[LAK on r2SCAN geometries] InGaZnO₄ in the amorphous phase, Zn atom (bonded to 4 O; 3.47 Å from the defect) at an O vacancy (charge +2; the missing O was bonded to 1 In, 2 Ga and 1 Zn; nearest metals In at 2.3 Å, Zn at 2.3 Å, Ga at 2.4 Å, Ga at 2.7 Å and Ga at 2.9 Å) (remark: such values missed their lab check; a learned potential made the glass; includes a lasting rearrangement of the glass): electric quadrupole interaction constant C_Q(⁶⁷Zn) = 22.2 MHz